Computed values

Compound & Space group & Case & Functional & Remark & D(E) averaged from about 0.2 eV below to about 0.2 eV above EF [states/eV per atom] \\
\hline
cubic CaTl3(311) & Pm-3m, cubic & film thickness 4.3 Å & DFT (r2SCAN) & - & 0.773 \\
orthorhombic SrPdIn(001) & Pnma, orthorhombic & film thickness 4.2 Å & DFT-PBEsol & doubtful & 0.656 \\